Calculated properties

α-aluminum(III) oxide, Ni replacing Al by DD-RSH-CAM (remark: this charge state isn't settled) → dNN(Ni–O) at q = -2 1.98 angstrom, off-center distance of the Ni dopant, charge state -2 0.29 angstrom